Computed values

PET-OMat-S (machine-learned potential) predicts that Nb2RuNi in P4/mmm has a mean atomic volume of 15.2 Å^3/atom.

r2SCAN gives Ga$_{3}$B$_{2}$Bi$_{5}$ in I$\bar{4}$m2 a density of electronic states g(E) within roughly 0.2 eV on either side of the Fermi level of 0.109 states/eV per atom.